Computed values

PET-OMat-S (machine-learned potential) run on intermetallic Ti3Pt (P63/mmc) (remark: without LO-TO splitting) finished: ω_max(Γ) = 281 1/cm
HSE06 hybrid DFT run on intermetallic Ta2V (P4/nmm) (remark: without LO-TO splitting) finished: ω_max(Γ) = 248 1/cm
HSE06 hybrid DFT run on cesium osmium fluoride (CsOsF6) (R-3), uniaxial strain ε = -3% along [1-100] finished: net magnetic moment μ = 0.38 μ_B/atom
r2SCAN meta-GGA run on TaNb5C3 (Cm) finished: average bond length from Nb to its 3 closest atoms = 2.194 angstrom, average bond length from Ta to its 3 closest atoms = 2.180 angstrom
optB86b-vdW run on InAl3Sb2As2 (P3m1) finished: calculated band gap Eg = 0.00 eV
GW (G0W0@PBE) run on sodium cadmium zinc fluoride (Na2CdZnF6) (Fm-3m) finished: calculated lowest direct bandgap = 6.038 eV
r2SCANh run on Sr2ScO3Cl (P4/nmm), uniaxial strain ε = +1.5% along [110] finished: calculated lowest direct bandgap = 5.607 eV
HSE06+D3(BJ) run on As3PTe6 (Pm) (remark: doubtful: the cell and its end members may not have kept one structure) finished: formation energy referenced to the R-3m phases of As2Te3 and P2Te3 = 0.596 meV per atom
BEEF-vdW run on rubidium yttrium thallium sulfide (RbY2TlS4) (P-6m2) (remark: without LO-TO splitting) finished: ω_max(Γ) = 300 1/cm
DFT (PBEsol) run on intermetallic ScTiFe4 (F-43m) (remark: doubtful) finished: net magnetic moment μ = 0.89 μ_B/atom
DFT (PBEsol) run on CdSiP2 (Pna21) finished: frequency of the lowest Γ-point optical mode (negative values denote imaginary frequencies) = 56.04 1/cm
rVV10 run on TiSn3S8 (P2/m) finished: volume per atom = 22.7 Å3/atom